| Formula | Case | Theory | d(O–Si) for the bond to the surface before the kick [Å] | O-C bond length within the group (before the kick) [Å] | Mean C-H bond length within the group (before the kick) [Å] | Total QTAIM charge of the group prior to recoil [e] | QTAIM charge of the kicked O atom prior to the kick [e] | Average Bader charge on the bonded Si neighbours prior to recoil [e] |
|---|---|---|---|---|---|---|---|---|
| α-cristobalite SiO2(101) with 4.9 OCH3 per nm² | recoil ejection of O(CH3) from the surface, kick along the outward normal to the group O(CH3) as a whole, which has 1 O-Si bond to the surface and whose O lies 1.83 Å below the highest atom, 1.63 nm² cell at 0 K | r²SCAN | 1.61 | 1.43 | 1.09 | -0.79 | -1.39 | 3.23 |